Calculated properties

## B1 zirconium carbide (001), slab thickness = 9.3 Å
DFT-LDA results
remark: doubtful: it includes the strain energy of another functional's geometry
specific surface energy: 2.05 J m⁻²
measured: ZrC (Fm-3m): mean surface energy 0.9 J/m²

## CaF2 (space group Pmc21), (010) surface, 16.7 Å film
DFT (PBE) results
specific surface energy: 0.64 J m⁻²
measured: CaF2 (fluorite, Fm-3m): surface energy 0.45 J/m² (controlled cleavage)

## TiMoC (11-20) (space group #156), slab thickness = 7.5 Å
DFT (PBEsol) results
remark: doubtful: it includes the strain energy of another functional's geometry
specific surface energy: 3.27 J m⁻²

## NiCu3 (space group R-3m), (11-20) surface, 6.2 Å film
DFT (PBEsol) results
specific surface energy: 2.12 J m⁻²

## AgAl5 (space group P2/m), (001) surface, 20.8 Å film
EAM (force field) results
specific surface energy: 0.98 J m⁻²

## L10 PtNi (space group P4/mmm), (110) surface, 7.6 Å film
DFT (PBE) results
remark: doubtful: it includes the strain energy of another functional's geometry
specific surface energy: 2.30 J m⁻²

## TiCoNiSi2 (100) (space group #119), slab thickness = 7.1 Å
DFT (PBEsol) results
specific surface energy: 2.51 J m⁻²

## ZrSiC2 (11-20) (space group #156), slab thickness = 6.6 Å
DFT (PBEsol) results
specific surface energy: 1.35 J m⁻²